Calculated properties

The reaction Si-OH + CH3OH → Si-OCH3 + H2O of one molecule with one Si-OH bond in amorphous SiO2 with one OH group to six Si (modelled as Si36O75H6) (at one 1.61 Å bond picked for a low transition state, with the attacked Si bonded to 4 O, and the leaving O to 1 H and 1 Si at an angle of 121° to the bond) was studied in PBE0-D3(BJ) on r2SCAN+rVV10 geometries (remark: barely checked against measurements; the glass is a bond-switching model; probably about 0.2 eV too low, to judge by coupled cluster on molecules; the highest of 2 saddles; includes a lasting rearrangement of the glass), where its transition-state energy relative to the gas-phase molecule and pristine glass equals 0.73 eV.
The reaction P-O + HBr → P-Br + H-O of one molecule with one P-O bond in phosphosilicate glass (PSG) with P:Si = 1:8 (Si₃₂P₄O₇₄ model) (one representative bond, r = 1.55 Å, attacked atom P (neighbors O ×4), leaving atom O (neighbors P ×1, Si ×1, bond angle 152°)) was studied in r2SCAN on r2SCAN+rVV10 geometries (remark: barely checked against measurements; the glass is a bond-switching model; probably about 0.2 eV too low, to judge by coupled cluster on molecules), where its transition-state energy relative to the gas-phase molecule and pristine glass equals 2.68 eV and its E_act with respect to the molecule's most favorable state next to the bond equals 2.42 eV.
The reaction Y-O + NH3 → Y-NH2 + H-O of one molecule with one Y-O bond in amorphous Y2O3 (mean over 3 typical bonds) was studied in r2SCAN on r2SCAN+rVV10 geometries (remark: barely checked against measurements; a learned potential made the glass; probably about 0.2 eV too low, to judge by coupled cluster on molecules; the search is unsure in glasses with a metal; many such bonds gave no path; at some sites the attacked bond doesn't fully break; at some sites it includes a lasting rearrangement of the glass), where its transition-state energy relative to the gas-phase molecule and pristine glass equals 1.95 eV.
Within r2SCAN on r2SCAN+rVV10 geometries, the reaction Si-Si + HCl → Si-Cl + H-Si of one molecule with one Si-Si bond in SiOₓ (amorphous, x = 1.75, cell formula Si₄₀O₇₀) (one typical site, d(Si–Si) = 2.29 Å, attacked Si bound to 3 O + 1 Si, leaving Si to 3 O + 1 Si, ∠(attacked–leaving–neighbor) = 108°, 109°, 111°) (remark: barely checked against measurements; the glass is a bond-switching model; other bonds change too; probably about 0.2 eV too low, to judge by coupled cluster on molecules) is found to have a transition-state energy relative to the gas-phase molecule and pristine glass of 1.91 eV and an E_act with respect to the molecule's most favorable state next to the bond of 2.09 eV.
Within r2SCAN+rVV10, the reaction W-O + NH3 → W-NH2 + H-O of one molecule with one W-O bond in a-WO₃ (chosen W–O bond of 1.7 Å (attacked W: 5 O neighbours, leaving O: 1 W neighbours)) (remark: barely checked against measurements; a learned potential made the glass; its cells are open ones, with large voids; probably about 0.2 eV too low, to judge by coupled cluster on molecules; the search is unsure in glasses with a metal; the attacked bond doesn't fully break) is found to have a transition-state energy relative to the gas-phase molecule and pristine glass of 0.62 eV and an E_act with respect to the molecule's most favorable state next to the bond of 1.91 eV.
The reaction S-S + H2O → S-OH + H-S of one molecule with one S-S bond in a-GeS₂ (at one typical 2.05 Å bond, attacked S bonded to 1 S and 1 Ge, leaving S bonded to 1 S and 1 Ge at 101° to the bond) was studied in rev-vdW-DF2 on r2SCAN+rVV10 geometries (remark: barely checked against measurements; a learned potential made the glass; probably about 0.2 eV too low, to judge by coupled cluster on molecules; the highest of 2 saddles), where its transition-state energy relative to the gas-phase molecule and pristine glass equals 2.22 eV and its E_act with respect to the molecule's most favorable state next to the bond equals 2.53 eV.
Within r2SCAN+rVV10, the reaction Al-O + HBr → Al-Br + H-O of one molecule with one Al-O bond in a-Al₂SiO₅ (breaking one 1.92 Å bond picked so that both TS and product lie low in energy, where the target Al has 5 bonds to O and the outgoing O has 3 to Al, the breaking one meeting the others at 124° and 127°) (remark: barely checked against measurements; a learned potential made the glass; probably about 0.2 eV too low, to judge by coupled cluster on molecules; the search is unsure in glasses with a metal) is found to have a transition-state energy relative to the gas-phase molecule and pristine glass of -0.21 eV and an E_act with respect to the molecule's most favorable state next to the bond of 0.41 eV.
The reaction Si-F + H2S → Si-SH + HF of one molecule with one Si-F bond in FSG (SiOF) with 7 at.% F (modeled as Si₃₆F₈O₆₈) (evaluated at one typical 1.58 Å bond, with the attacked Si centre forming one Si–F bond (1.58 Å) and three Si–O bonds (1.60, 1.60, 1.62 Å), and the displaced F linked to 1 Si) was studied in PBE0-D3(BJ) on r2SCAN+rVV10 geometries (remark: barely checked against measurements; the glass is a bond-switching model; probably about 0.2 eV too low, to judge by coupled cluster on molecules), where its transition-state energy relative to the gas-phase molecule and pristine glass equals 1.77 eV and its E_act with respect to the molecule's most favorable state next to the bond equals 2.27 eV.
The reaction Ca-O + H2 → Ca-H + H-O of one molecule with one Ca-O bond in amorphous CaMgSi2O6 (lowest found in a search over such bonds) was studied in rev-vdW-DF2 on r2SCAN+rVV10 geometries (remark: barely checked against measurements; a learned potential made the glass; probably about 0.2 eV too low, to judge by coupled cluster on molecules; the search is unsure in glasses with a metal; the attacked bond doesn't fully break), where its transition-state energy relative to the gas-phase molecule and pristine glass equals 0.99 eV.
The reaction Ge-O + NH3 → Ge-NH2 + H-O of one molecule with one Ge-O bond in a-GeO₂ (attack on the Ge of an GeO4 unit at one 1.77 Å bond chosen for a low saddle point, leaving O shared by 2 Ge with a bridging angle of 114°) was studied in PBE0-D3(BJ) on r2SCAN+rVV10 geometries (remark: barely checked against measurements; a learned potential made the glass; probably about 0.2 eV too low, to judge by coupled cluster on molecules), where its transition-state energy relative to the gas-phase molecule and pristine glass equals 0.01 eV and its E_act with respect to the molecule's most favorable state next to the bond equals 0.59 eV.
The reaction Si-O + CH3OH → Si-OCH3 + H-O of one molecule with one Si-O bond in hydrogen-free silicon oxycarbide glass with 9 atomic percent carbon (simulated as Si₄₂C₁₀O₆₄) (one bond chosen as representative, 1.66 Å long, coordination 3 O + 1 C at the attacked Si and 2 Si at the leaving O, angle at that O 129°) was studied in r2SCAN+rVV10 (remark: barely checked against measurements; the glass is a bond-switching model; probably about 0.2 eV too low, to judge by coupled cluster on molecules), where its transition-state energy relative to the gas-phase molecule and pristine glass equals 1.69 eV and its E_act with respect to the molecule's most favorable state next to the bond equals 2.35 eV.